Calculated properties

compound & symmetry & system & functional & computed minimum vertical band gap [eV] \\
\hline
HgSbTeI & Cm & (010) surface, 8.5 Å film & DFT-r2SCAN & 1.174 \\
MgCd$_2$Zn$_2$Se$_5$ (11$\bar{2}$0) & R3m, #160 & 8.3 Å film & DFT-PBEsol & 1.718 \\
Ge$_6$TeSe$_5$ (010) & Cm, #8 & 5.9 Å film & PBE0@PBE & 2.280 \\
gallium niobate (GaNbO$_4$) & I4$_1$md, #109 & (110) surface, 9.3 Å film & HSEsol & 4.091 \\